DFT results

Compound, Symmetry, System, Functional, Result
VS₂, P4₂/mnm, -, GGA-PBEsol, mean atomic volume 16.7 Å3/atom
ZnCd₃S₄, P4̄3m, -, PBEsol+D3(BJ), mean atomic volume 22.5 Å3/atom
AgHS, Aem2, -, LDA, mean atomic volume 16.7 Å3/atom
orthorhombic CsSnBr3, Pnma, -, r²SCAN, minimum optical phonon frequency ω_min at the Γ point (imaginary modes negative) -42.70 cm^-1
InSc₂YN₄, P4mm, +1.5% biaxial strain in the (001) plane, HSE, calculated lowest direct band-gap energy E_dir 1.474 eV
tetragonal TiPbO₃, -, +1% biaxial strain in the (100) plane, r²SCAN, ΔE vs. the undeformed cell 1.079 meV atom⁻¹; average in-plane stress (σxx + σyy)/2 (tensile > 0) 1.278 GPa
Hf3TiIn, Imm2, +3% uniaxial strain along [100], r²SCAN, calculated band gap 0.00 eV
Y₆O, P3̄1m, -, r²SCAN, formation energy from the elements -0.87 eV per atom